Calculated properties

ordered AlP0.5As0.5 (#8) (on the lattice of Ga2PAs) was studied in PBEsol+D3(BJ) (remark: doubtful), where its CBM effective mass equals 0.32 m_0.

Within DFT-PBEsol, LiNbO3 (C2/m) (-1.6% uniaxial strain along [010]) is found to have a CBM effective mass of 1.37 m_0.

Within DFT-PBEsol, AgCuCl2 (R3m) is found to have a CBM effective mass of 0.24 m_0.

Within LDA (VWN), cubic perovskite SrSnO3 is found to have a CBM effective mass of 0.20 m_0.

Al5PAs4 (I-4m2) (on the lattice of Ga5PAs4) was studied in DFT-PBE (remark: doubtful), where its CBM effective mass equals 0.34 m_0.

Within DFT-PBE, the hafnium tungsten oxide HfWO5 (#107) (remark: doubtful) is found to have a CBM effective mass of 0.43 m_0.

CsBrF (I4/mmm) was studied in rSCAN, where its CBM effective mass equals 1.59 m_0.

Within DFT-PBE, YSc2InN4 (I-4m2) (+2% biaxial strain in the (001) plane, other dimensions held) is found to have a CBM effective mass of 0.33 m_0.

Within PBEsol+D3(BJ), B2 CsCl is found to have a CBM effective mass of 0.52 m_0.

Within r2SCAN+rVV10, the strontium calcium zirconium oxide SrCaZr2O6 (#44) is found to have a CBM effective mass of 0.73 m_0.

Within DFT-PBEsol, the zinc tin oxide ZnSnO3 (#155) (at 5 GPa) is found to have a CBM effective mass of 0.20 m_0.

HgZnSiSe2S2 (P-4) (+3% biaxial strain in the (110) plane) was studied in PBE+D3(BJ), where its CBM effective mass equals 0.19 m_0.

Within DFT-PBE, ordered Sn0.5Si4.5C (#143) (-2% biaxial strain in the (0001) plane) is found to have a CBM effective mass of 0.32 m_0.

the yttrium scandium tantalum oxide YScTa2O8 (#3) was studied in DFT-PBE (remark: doubtful), where its CBM effective mass equals 1.82 m_0.

Within DFT-PBE, Zn2As2O7 (C2/m) is found to have a CBM effective mass of 0.27 m_0.

Within DFT-PBEsol, Ge2HfZrO6 (#123) (remark: doubtful) is found to have a CBM effective mass of 0.27 m_0.

the lithium tantalum vanadium oxide Li2TaVO6 (#148) (on the lattice of Li2TaPO6) was studied in DFT-r2SCAN, where its CBM effective mass equals 0.70 m_0.

Ge5Si9 (#160) was studied in DFT-PBE, where its CBM effective mass equals 0.27 m_0.

M'-YTaO4 (+0.5% biaxial strain in the (100) plane) was studied in TPSS, where its CBM effective mass equals 1.72 m_0.

H2Mg2SiO5 (#44) was studied in DFT-r2SCAN, where its CBM effective mass equals 0.47 m_0.

the cesium copper iodide CsCu2I3 (#63) (+2.25% biaxial strain in the (010) plane, other dimensions held) was studied in DFT-PBE, where its CBM effective mass equals 0.27 m_0.

Within PBE+U, Cs2BiPO4 (#5) is found to have a CBM effective mass of 1.00 m_0.

Within DFT-PBEsol, the strontium sulfide SrS2 (#139) is found to have a CBM effective mass of 0.48 m_0.

Within AM05, the silver lithium scandium chloride Ag2LiScCl6 (#225) (at 1.5 GPa) is found to have a CBM effective mass of 0.34 m_0.